First-principles data

DFT-PBE run on Hf₂Ti₃CN₄ (space group R3m, no. 160), substitutional zirconium on the hafnium site (next to 6 N), 16.7% Zr doping finished: D(E) averaged from about 0.4 eV below to about 0.4 eV above EF = 0.350 states/eV per atom
DFT-PBEsol run on PdNi (space group R-3m, no. 166), substitutional zinc on the nickel site, site fraction 1/16 finished: D(E) averaged from about 0.4 eV below to about 0.4 eV above EF = 1.405 states/eV per atom, spin polarization around the Fermi energy = -58.38 %, largest on-site spin moment = 0.797 Bohr magnetons
DFT-PBEsol run on Nb3CN2 (space group P-6m2) finished: D(E) averaged from about 0.4 eV below to about 0.4 eV above EF = 0.404 states/eV per atom
DFT-r2SCAN run on spinel CuRh₂S₄ (space group Fd-3m, no. 227) (remark: doubtful: the average over energy may be far from the value at the Fermi level itself, and can even change the other way) finished: D(E) averaged from about 0.4 eV below to about 0.4 eV above EF = 0.495 states/eV per atom
DFT (LDA) run on η-AuSn4 (space group Ccce) finished: D(E) averaged from about 0.4 eV below to about 0.4 eV above EF = 0.394 states/eV per atom
r2SCAN+SOC run on D019 ZrNi3 (space group P63/mmc) finished: D(E) averaged from about 0.4 eV below to about 0.4 eV above EF = 0.335 states/eV per atom
WC run on Li₂AuAlAs₂ (space group R3m, no. 160) finished: D(E) averaged from about 0.4 eV below to about 0.4 eV above EF = 0.110 states/eV per atom
DFT-PBEsol run on IrNi₃GeSi₃ (space group Pm, no. 6) finished: D(E) averaged from about 0.4 eV below to about 0.4 eV above EF = 0.287 states/eV per atom
DFT (LDA) run on WMoS2Te2 (space group Pm) finished: D(E) averaged from about 0.4 eV below to about 0.4 eV above EF = 0.312 states/eV per atom
DFT-r2SCAN run on Ti₂CN (space group R-3m, no. 166), substitutional selenium on the nitrogen site, 25% Se doping finished: D(E) averaged from about 0.4 eV below to about 0.4 eV above EF = 0.351 states/eV per atom
SCAN run on gamma-MoC (space group P-6m2) finished: D(E) averaged from about 0.4 eV below to about 0.4 eV above EF = 0.204 states/eV per atom
DFT-r2SCAN run on Ag₅Pb₂O₆ (space group P-31m, no. 162), substitutional sodium on the silver site (3-fold site), site fraction 1/10 finished: D(E) averaged from about 0.4 eV below to about 0.4 eV above EF = 0.098 states/eV per atom
DFT-PBE run on Si4C3Ge (space group Pm), B substituting for C (site 3 of 3), 16.7% B finished: D(E) averaged from about 0.4 eV below to about 0.4 eV above EF = 0.077 states/eV per atom
DFT-PBE run on InBP₂ (space group R3m, no. 160), neutral phosphorus antisite on the indium site, periodic cell with 28 atoms finished: D(E) averaged from about 0.4 eV below to about 0.4 eV above EF = 0.064 states/eV per atom
r2SCAN+SOC run on Ti₃WCN (space group Imm2, no. 44) finished: D(E) averaged from about 0.4 eV below to about 0.4 eV above EF = 0.462 states/eV per atom
BLYP run on Ag5HgSn2 (space group Pm) (remark: doubtful: it relaxed to a cell whose proportions differ from the given one's by over 8%) finished: D(E) averaged from about 0.4 eV below to about 0.4 eV above EF = 0.334 states/eV per atom
DFT (LDA) run on MoVS₂Te₂ (space group P3m1, no. 156), neutral hydrogen in an interstitial position, periodic cell with 24 atoms finished: D(E) averaged from about 0.4 eV below to about 0.4 eV above EF = 0.304 states/eV per atom, spin polarization around the Fermi energy = -11.33 %, net spin magnetic moment per cell = 1.73 Bohr magnetons, largest on-site spin moment = 0.557 Bohr magnetons
DFT-PBE run on Zr₃Ti₂Si₃ (space group P6₃/mcm, no. 193), substitutional hafnium on the titanium site, 12.5% Hf doping finished: D(E) averaged from about 0.4 eV below to about 0.4 eV above EF = 0.583 states/eV per atom
DFT-PBEsol run on LaNi2P2 (space group I4/mmm), S substituting for P, 25% S finished: D(E) averaged from about 0.4 eV below to about 0.4 eV above EF = 0.663 states/eV per atom
DFT-PBE run on Cu₄SO₃, sheet (remark: doubtful: the average over energy may be far from the value at the Fermi level itself, and can even change the other way) finished: D(E) averaged from about 0.4 eV below to about 0.4 eV above EF = 0.443 states/eV per atom
DFT-r2SCAN run on Pt3Zn3Al2 (space group Pm), Si substituting for Al (12-fold site), 1 in 8 finished: D(E) averaged from about 0.4 eV below to about 0.4 eV above EF = 0.270 states/eV per atom
DFT-PBEsol run on BiRuO₃ (space group R3c, no. 161), neutral vacancy on the oxygen sublattice, periodic cell with 30 atoms finished: D(E) averaged from about 0.4 eV below to about 0.4 eV above EF = 0.569 states/eV per atom
PBE+D3 run on Cu₂ZnPbS₄ (space group I-4, no. 82), neutral vacancy on the copper sublattice (site 1 of 2), periodic cell with 32 atoms finished: D(E) averaged from about 0.4 eV below to about 0.4 eV above EF = 0.326 states/eV per atom
DFT-r2SCAN run on TaMoN2 (space group P3m1), neutral H interstitial, 32-atom cell finished: D(E) averaged from about 0.4 eV below to about 0.4 eV above EF = 0.356 states/eV per atom
TPSS run on NiIn₂ (space group I4/mcm, no. 140), substitutional gold on the nickel site, site fraction 1/8 finished: D(E) averaged from about 0.4 eV below to about 0.4 eV above EF = 0.473 states/eV per atom
PW91 run on Ca₂ZnGeSi₂ (space group Pmm2, no. 25) finished: D(E) averaged from about 0.4 eV below to about 0.4 eV above EF = 0.334 states/eV per atom
MS2 run on Ag₆InSn (space group P4/mmm, no. 123) (remark: doubtful: the k-mesh, or the interpolation on it, may be too coarse) finished: D(E) averaged from about 0.4 eV below to about 0.4 eV above EF = 0.254 states/eV per atom
DFT-PBEsol run on PaN (space group Fm-3m), Y substituting for Pa, 1 in 27 finished: D(E) averaged from about 0.4 eV below to about 0.4 eV above EF = 0.749 states/eV per atom
r2SCAN+SOC run on ordered PtGe₀.₅Si₀.₅ (space group Pmc2₁, no. 26) finished: D(E) averaged from about 0.4 eV below to about 0.4 eV above EF = 0.241 states/eV per atom
DFT-PBE run on Ge₂SbGaTe₅ (space group P3m1, no. 156), neutral vacancy on the tellurium sublattice (next to 6 Ge), periodic cell with 36 atoms finished: D(E) averaged from about 0.4 eV below to about 0.4 eV above EF = 0.316 states/eV per atom
DFT-r2SCAN run on MoAg (space group P21/m), W substituting for Mo, 1 in 16 finished: D(E) averaged from about 0.4 eV below to about 0.4 eV above EF = 0.514 states/eV per atom
DFT-PBE run on cubic TaC, neutral vacancy on the tantalum sublattice, periodic cell with 32 atoms finished: D(E) averaged from about 0.4 eV below to about 0.4 eV above EF = 0.319 states/eV per atom